Simulation summary

1. triclinic K2NaIBr6 (space group No. 2): r²SCAN+rVV10 mean Bader basin volume V_Bader of K 22.7 Å3, mean Bader basin volume V_Bader of Na 10.2 Å3, mean Bader basin volume V_Bader of I 31.3 Å3, mean Bader basin volume V_Bader of Br 39.6 Å3
2. rhombohedral Li2MgPt2Si2 (space group No. 166): DFT-r2SCAN mean Bader basin volume V_Bader of Li 3.5 Å3, mean Bader basin volume V_Bader of Mg 5.2 Å3, mean Bader basin volume V_Bader of Pt 29.8 Å3, mean Bader basin volume V_Bader of Si 17.0 Å3
3. YMn2O5 (space group Pbam): r²SCAN+U mean Bader basin volume V_Bader of Y 12.0 Å3, mean Bader basin volume V_Bader of Mn 7.7 Å3, mean Bader basin volume V_Bader of O 12.0 Å3
4. hexagonal ZrCuP (space group No. 187): DFT-r2SCAN mean Bader basin volume V_Bader of Zr 14.0 Å3, mean Bader basin volume V_Bader of Cu 13.3 Å3, mean Bader basin volume V_Bader of P 18.2 Å3
5. C8H8ClCuN2 (space group P-1): r²SCAN+rVV10 mean Bader basin volume V_Bader of N 13.2 Å3, mean Bader basin volume V_Bader of H 6.2 Å3, mean Bader basin volume V_Bader of Cu 21.0 Å3, mean Bader basin volume V_Bader of C 9.8 Å3, mean Bader basin volume V_Bader of Cl 32.5 Å3
6. Y3CuS (space group Pnma): DFT-r2SCAN mean Bader basin volume V_Bader of Y 20.1 Å3, mean Bader basin volume V_Bader of Cu 34.9 Å3, mean Bader basin volume V_Bader of S 26.8 Å3
7. rhombohedral RbRa2IO6 (space group No. 148): DFT-r2SCAN mean Bader basin volume V_Bader of Rb 21.1 Å3, mean Bader basin volume V_Bader of Ra 28.7 Å3, mean Bader basin volume V_Bader of I 8.4 Å3, mean Bader basin volume V_Bader of O 15.1 Å3
8. TlPbNpBr6 (space group P-31c): r²SCAN+U mean Bader basin volume V_Bader of Tl 34.9 Å3, mean Bader basin volume V_Bader of Pb 25.6 Å3, mean Bader basin volume V_Bader of Np 22.6 Å3, mean Bader basin volume V_Bader of Br 43.6 Å3